{"compound": "amorphous SiO2 with a surface OH density of 4.1 nm⁻²", "system": "C atom (in a molecule with no bond to the surface; bonded to 2 H and 2 C; 0.4 Å below the adsorbate-free surface's top heavy atom) of intact adsorbed BuSH, coverage = 0.69/nm2", "method": "PBEsol ΔSCF on r2SCAN+rVV10 geometries", "remark": "not checked against measurements; one small patch, and a learned potential made the glass; the surface is metastable, as it has a lower form", "core-level C 1s binding-energy shift (relative to C bonded to 2 H and 2 C in gaseous BuSH, 1.52 and 1.53 Å from its heavy neighbours) [eV]": -0.35}